[r2SCAN meta-GGA] LuAu2 in I4/mmm: ΔHf = -0.9 eV/atom
[r²SCAN+rVV10] YZnPO in R-3m: ΔHf = -2.1 eV/atom
[r2SCAN meta-GGA] NaSrRu8O16 in P4/m: ΔHf = -1.3 eV/atom
[HSE06 hybrid DFT] MgF2 (magnesium fluoride) in C2/m: ΔHf = -3.6 eV/atom [lab value: MgF2 (P42/mnm): formation enthalpy = -1124.2 kJ/mol (298 K)]
[r²SCAN+rVV10] ReF6 (rhenium hexafluoride) in R-3m: ΔHf = -2.3 eV/atom
[r²SCAN+U] Rb3V2Br7 in Cmmm: ΔHf = -1.6 eV/atom
[r2SCAN meta-GGA] NbNi4Be2Si2 in I4/mmm: ΔHf = -0.5 eV/atom
[r2SCAN meta-GGA] Sc5Mg in R-3m: ΔHf = 0.0 eV/atom